We ran r2SCAN+rVV10 on the reaction O-H* + O-SiMe(OMe)2* → (O)2SiMe(OMe)* + MeOH (later ligand exchange; following O-H* + SiMe(OMe)3 → O-SiMe(OMe)2* + MeOH; the grafted Si is bonded to one O of the surface) on OH-covered a-SiO<sub>2</sub> with 4.1 OH sites per nm² (1.45 nm² surface cell) (remark: one patch of a glass that a learned potential made) and found that its E<sub>HOMO</sub> − E<sub>vac</sub> of the slab after the reaction step with any gaseous product removed is -7.78 eV, its energy of the slab's lowest unoccupied state relative to the vacuum level after reaction and removal of any gas-phase product is -1.45 eV and its difference in surface-normal dipole per cell, reacted surface without any gaseous product minus the step's starting surface (positive towards the vacuum) is -0.14 e Å. When the etch step (*Si)2SiBr2 + HCl(g) → (*Si)SiBr2Cl + *SiH (HCl breaking the Si-Si back bond; once the site has reacted with 1 Br2) on (2×1) Si(100) with one bromine atom chemisorbed on each atom of the surface dimers (1.18 nm² supercell) is calculated with r2SCAN+rVV10 (remark: includes the strain of a crowded layer; its k-points omit Γ, so the gap may be too wide; one ligand starts as a bridge to another atom), the energy of the highest occupied state of the initial slab, referenced to vacuum is -5.82 eV and the E<sub>LUMO</sub> − E<sub>vac</sub> of the slab before reaction is -4.41 eV.